We ran r2SCAN+U on Ba6Sr4Mg2Ga2OsTa2W3O30 (P3m1) and found that its net magnetization is 0.0 Bohr magnetons per atom.

We ran r2SCAN on ScTa3O6 (P-62m) and found that its net magnetization is 0.0 Bohr magnetons per atom.